formula & system & functional & remark & ¹⁷O QCC (C_Q) [MHz] & electric field gradient asymmetry parameter \\
\hline
low-density a-InGaZnO4 model with ρ = 5.24 g·cm⁻³ & O atom (bonded to 3 In and 1 Zn; 3.89 Å from the defect) at interstitial H (charge -1; as H on metal; nearest metals In at 1.7 Å, Ga at 3.1 Å, Ga at 3.5 Å, Zn at 3.7 Å and Ga at 3.7 Å) & r²SCAN & such values missed their lab check; a learned potential made the glass; usually not the lowest form at this charge; the sign means little, as η is near 1 & -0.91 & 0.90 \\